Computed values

vacancy-compensated Ca-doped wurtzite Al0.67Sc0.33N (Ca on 12.5% of cation sites, vacancies on 4.17% of N sites), fully relaxed Al26Sc16Ca6N46 supercell, one special quasi-random structure; r2SCAN+rVV10; density ρ 3.286 g cm⁻³; effective polar phonon frequency perpendicular to c 551 1/cm; effective polar optical phonon frequency parallel to the c axis 396 1/cm
wurtzite GaN with 4.17% Mg and 2.08% Nb on the cation sublattice, fully relaxed Ga45Mg2NbN48 supercell, one special quasi-random structure; r2SCAN+rVV10; density ρ 5.984 g cm⁻³; effective polar phonon frequency perpendicular to c 549 1/cm; effective polar optical phonon frequency parallel to the c axis 520 1/cm